{"formula": "KAs", "sg": "P2_12_12_1, orthorhombic", "xc": "r²SCAN+rVV10", "shear modulus [GPa]": 9.5, "Young's modulus [GPa]": 24.6, "Poisson ratio": 0.30, "density [g/cm³]": 3.11, "hydrostatic bulk modulus [GPa]": 20.0, "universal anisotropy index": 0.93}